At the PBEsol+D3(BJ) level, 2H-copper gallium oxide (P63/mmc) (+2% uniaxial strain parallel to [0001]) (remark: doubtful) shows a hole mass (harmonic mean over directions) of 3.921 m_e.
At the r²SCAN+SOC level, Mg2Sc2Pd3Pt9 (Cm) (Cm order with 42% unlike pairs) (remark: doubtful: it includes the strain energy of another functional's geometry) shows a formation energy of -0.8 eV/atom.
According to PET-MAD-S 1.6 (machine-learned potential), Cd2LaRh (Cmcm) has a bulk modulus of 65 GPa.
According to hybrid DFT (HSE06), ordered In0.5Ga0.5BAs2 (P1) ((001) biaxial strain, ε = +1.5%) has a computed smallest direct gap of 0.770 eV.
At the HSEsol level, Ta3O8 (Pmma) (+1.5% uniaxial strain parallel to [010]) shows a computed band gap of 0.0 eV.
According to DFT-PBEsol, Pd12AuPb3 (P4/mmm) has a formation energy of -0.2 eV/atom.
At the BEEF-vdW level, InAlNSb (P3m1) (remark: doubtful) shows a mean Fermi velocity of 3.985 10⁵ m/s.
According to r²SCAN+D3(BJ), As2S3 (P-1) (+0.5% uniaxial strain along [010]) (remark: doubtful) has an electron effective mass of 0.86 m_e.
According to DFT (r2SCAN), Ca2AgBiTe4 (P2/m) has a transverse speed of sound in a polycrystal of 1.878 km/s and an elastic Debye temperature of 197.5 K.
At the DFT-PBEsol level, GdSc2ZnN (P4/mmm) (at 7.5 GPa) shows a volume of 17 Å³/atom.
At the PBEsol+D3(BJ) level, C7H7NO3S (P-1) (at 6 GPa) shows a computed smallest direct gap of 1.484 eV.
At the r²SCANh level, In4Al2Sb3As3 (P-4m2) shows a volume of 29 Å³/atom.